First-principles data

[r²SCAN] CsNa5Bi2 (space group P3m1): elastic constant C44 = 4.19 GPa, Poisson's ratio (Voigt–Reuss–Hill average) = 0.262, speed of sound (longitudinal, polycrystalline) = 2.475 km s⁻¹, transverse sound velocity v_t of the polycrystalline aggregate = 1.405 km s⁻¹, Debye temperature (elastic) = 139.0 K
[GGA-PBEsol] Ti₂RuAl₃ (space group P6₃/mmc), neutral Hᵢ, 36-atom cell, from the pure elements: formation energy = -0.32 eV
[HSE06] Zr₄InN₃ (space group P6₃/mmc), neutral Va_Zr (3-fold site), 48-atom cell, from the pure elements (remark: doubtful: it includes the strain energy of another functional's geometry): formation energy = 3.32 eV
[r²SCAN] Ir₂Ni (space group I4/mmm), (001) face, 5.4 Å film: γ_surf = 3.09 J m-2
[HSE06] NaCl-type ScS, Se_S, 1 in 16: D(E) averaged from about 0.4 eV below to about 0.4 eV above E_F = 0.444 states/eV per atom
[SevenNet-l3i5 (machine-learned potential)] Lu₈O₈H₇F (space group R3m): transverse sound velocity v_t of the polycrystalline aggregate = 2.380 km s⁻¹, Debye temperature (elastic) = 347.8 K
[HSE06] Cd2B2O5 (space group #2), substitutional Zn on the B site (site 1 of 2), substitution level 1/8: substitutional energy = 6.03 eV
[HISS] BaBePH (space group P3m1), (112̄0) face, 6.0 Å film: calculated E_g (direct) = 2.340 eV
[r²SCAN] NpAs (space group Fm3̄m), (001) face, 5.7 Å film: D(E) averaged from about 0.2 eV below to about 0.2 eV above E_F = 0.265 states/eV per atom, electron spin polarization in an energy window around E_F = 85.89 %, largest local spin magnetic moment μ_spin = 3.689 Bohr magnetons
[GGA-PBEsol] Rh₂AgSi (space group P4/mmm), (110) face, 8.1 Å film: D(E) averaged from about 0.2 eV below to about 0.2 eV above E_F = 0.752 states/eV per atom
[LDA] RbAg₂Cl₃ (space group Immm), (010) face, 8.2 Å film: valence band maximum below the vacuum level = 6.00 eV
[r²SCAN] Ta₃WC₃ (space group R3m): D(E) averaged from about 0.4 eV below to about 0.4 eV above E_F = 0.385 states/eV per atom
[PET-MAD-S 1.6 (machine-learned potential)] Hf₂Mo₂C₃ (space group P1̄), neutral Va_C (next to 4 Hf and 2 Mo), 35-atom cell, from the pure elements: formation energy = 1.64 eV
[r2SCAN+SOC] Sc₂Pd₂Ag (space group P4/mbm), (100) face, 14.7 Å film: E_vac − E_F = 3.44 eV
[GGA-PBEsol] CaZnPtGe2 (space group I-4m2), (100) surface, 8.3 Å film: D(E) averaged from about 0.2 eV below to about 0.2 eV above E_F = 0.425 states/eV per atom
[SevenNet-0 (machine-learned potential)] CoPtSe4, neutral Se-on-Co antisite in a sheet, 36-atom cell, from the pure elements: formation energy = 1.32 eV
[LDA] Hf₂CN (space group Pmm2), O_N (site 3 of 4), 1 in 8: D(E) averaged from about 0.4 eV below to about 0.4 eV above E_F = 0.204 states/eV per atom
[LDA] LaSc2NO2 (space group P-3m1): D(E) averaged from about 0.4 eV below to about 0.4 eV above E_F = 0.225 states/eV per atom
[WC] WH (space group P3̄m1): D(E) averaged from about 0.4 eV below to about 0.4 eV above E_F = 0.372 states/eV per atom
[rVV10] Ti2CF2 (space group P-3m1), neutral F interstitial, 35-atom cell, from the pure elements: formation energy = -2.33 eV
[TM] PbO2 (space group Pnma), Nb substituting for Pb, 1 in 8: D(E) averaged from about 0.4 eV below to about 0.4 eV above E_F = 0.086 states/eV per atom
[LDA (VWN)] PdAg₄Sn (space group C2/m), (010) face, 8.5 Å film (remark: doubtful: it includes the strain energy of another functional's geometry): γ_surf = 1.18 J m-2
[r²SCAN] Au₃Ag₇ (space group P1̄), Pt_Au (next to 10 Ag and 2 Au), 1 in 9: a = 4.120 angstrom, unit cell dimension b = 5.780 angstrom, lattice parameter c = 7.648 angstrom, doped-site bond distance d_avg, averaged over the 12 nearest neighbours = 2.880 angstrom, atomic volume change ΔΩ/Ω_0 = -0.589 %
[GGA-PBEsol] Ag₂CdSiS₃Te (space group Cm), (010) face, 7.9 Å film: valence band maximum below the vacuum level = 5.84 eV